Formula  Symmetry  Case  Functional  Remark  Formation energy E_f [eV]
Al₁₂Ru  Im3̄  neutral ruthenium antisite on the aluminum site, 26-atom supercell, Al-rich conditions  r²SCAN  -  1.50
Ge₆Se₇Sn₂Te  Pm  neutral germanium vacancy (site 5 of 6), vs. pure elements, 32 atoms/cell  LDA  doubtful: it includes the strain energy of another functional's geometry  1.34
AlPtSc  Pnma  neutral scandium antisite on the platinum site, vs. pure elements, 24 atoms/cell  AM05  doubtful: it includes the strain energy of another functional's geometry  3.99
Al₈Ni₃  C2/m  neutral nickel vacancy (next to 12 Al), 33-atom supercell, Al-rich conditions  LDA  doubtful: it includes the strain energy of another functional's geometry  0.42
Ag₅Cu₂  I4/mmm  neutral silver interstitial, 35-atom supercell, Ag-rich conditions  r²SCAN+D3(BJ)-ATM  -  2.38
Hf₄Ru₇Si₆  Im3̄m  neutral ruthenium vacancy (6-fold site), vs. pure elements, 34 atoms/cell  r²SCAN  -  4.63
Hf₆N₅  C2/m  neutral hydrogen interstitial, 33-atom supercell, N-rich conditions  r²SCAN-L  doubtful: it includes the strain energy of another functional's geometry  -0.20
Ge₂Sn  Pmm2  neutral germanium vacancy (site 8 of 8), 24-atom supercell, Sn-rich conditions  HSE06  doubtful: it includes the strain energy of another functional's geometry  1.92
ordered Sn₀.₀₆₂₅Ge₀.₁₂₅Si₀.₈₁₂₅  Cm  neutral silicon vacancy (site 3 of 9), vs. pure elements, 32 atoms/cell  HSE06  doubtful: it includes the strain energy of another functional's geometry  3.91
GeSc₄Se₃  I4/mmm  neutral selenium vacancy (site 1 of 2), vs. pure elements, 32 atoms/cell  PBEsol  -  3.86
Ba₂MgSr  P4mm  neutral barium vacancy (12-fold site), vs. pure elements, 32 atoms/cell  r²SCAN+D3(BJ)  doubtful: it includes the strain energy of another functional's geometry  0.94
Ir₂O₈TiW  Cmm2  neutral oxygen vacancy (site 2 of 4), vs. pure elements, 24 atoms/cell  r²SCAN  -  3.80
HfWZn₄  F4̄3m  neutral zinc antisite on the tungsten site, vs. pure elements, 24 atoms/cell  MS0  doubtful: it includes the strain energy of another functional's geometry  -0.47
Au₂RhSc  P4/mmm  neutral scandium vacancy, vs. pure elements, 32 atoms/cell  HSE06  doubtful: it includes the strain energy of another functional's geometry  4.17
La2MnNiO6  P21/c  neutral O vacancy (site 1 of 3), 40-atom cell, from the pure elements  PBEsol  -  3.71
CHf₈N₇  P2/m  neutral nitrogen vacancy (site 1 of 5), vs. pure elements, 32 atoms/cell  r²SCAN-L  doubtful: it includes the strain energy of another functional's geometry  3.49